When Rb3Na2GaF9 in P-3m1 is calculated with r2SCAN, the D(E$_F$) is 0.26 per eV per atom. When hexagonal Ta$_2$ZnC in P6$_3$/mmc, hexagonal is calculated with r2SCAN, the D(E$_F$) is 0.23 per eV per atom. When hexagonal Ca$_2$Pd in P$\bar{6}$2m, hexagonal is calculated with r2SCAN, the D(E$_F$) is 0.52 per eV per atom. When monoclinic Sr$_3$In$_4$Al$_2$ in C2/m, monoclinic is calculated with r2SCAN, the D(E$_F$) is 0.34 per eV per atom.